Simulation summary

| compound | symmetry | case | method | surface energy per unit area [J m⁻²] |
|---|---|---|---|---|
| In3P2As | P3m1 | (11-20)-oriented surface, t_film = 4.2 Å | r²SCAN | 0.54 |
| W3Mo2 | C2/m | (110) surface, 8.4 Å film | GGA-PBEsol | 3.60 |